Calculated properties

compound, symmetry, theory, average interband ε2 from 800 to 2500 nm, average C_abs/V of a small sphere in water (λ = 700–1350 nm) [μm² per μm³], average C_abs/V of a small sphere in water (λ = 400–700 nm) [μm² per μm³]
In3Se2, "R-3m, No. 166", r2SCAN+rVV10, 17.1, 7.28, 10.8
Au2Pd15La2, "R-3m, No. 166", r2SCAN, 41.7, 5.4, 15.9
AlNiDy, "P-62m, No. 189", r2SCAN, 33.7, 6.7, 15.1
Sc5Pt2Sb, I4/mcm, r2SCAN, 36.5, 6.2, 17.5
Pt5B2, C2/c, r2SCAN, 31.8, 5.9, 18.2
delta′-Ti2N, -, r2SCAN, 35.5, 4.7, 16.0
Al4CoFe3, "I4/mmm, No. 139", r2SCAN, 41.1, 5.4, 19.1
PrSn2, Cmmm, r2SCAN, 44.5, 4.8, 14.6